{"compound": "CsKBr₂", "space_group": "R3̄m, #166", "system": "P = 3 GPa", "method": "DFT (PBEsol)", "mean atomic volume [Å^3/atom]": 34.8}